Calculated properties

We ran PBEsol on tetragonal TmFe2Ge2 (I4/mmm) and found that its net spin moment is 0.73 μB per atom.

We ran WC on MnFeCoNi (Pmmm) (2 + 2 superlattice) and found that its net spin moment is 1.87 μB per atom. As measured, MnFeCoNi (fcc, Fm-3m) has a saturation moment per atom of 0.19 μB (as-cast, not at 0 K).

We ran PBE on monoclinic Ir2Cu3Ni3 (P2/c) (2 + 2 superlattice) and found that its net spin moment is 0.24 μB per atom.

We ran HSE06 on an ultrathin sheet of CoI2 and found that its net spin moment is 0.33 μB per atom.

When trigonal VGeSe4 (P-3m1) (1 + 1 superlattice) is calculated with LDA, the net spin moment is 0.09 μB per atom.

When hexagonal Ni2MnFe (P-6m2) (1 + 1 superlattice) is calculated with WC, the net spin moment is 0.72 μB per atom.

When Sr2TiRuO6 (P4/mmm) is calculated with LDA (remark: doubtful), the net spin moment is 0.00 μB per atom.

When trigonal MoVS2TeSe (P3m1) (1 + 1 superlattice) is calculated with LDA, the net spin moment is 0.00 μB per atom.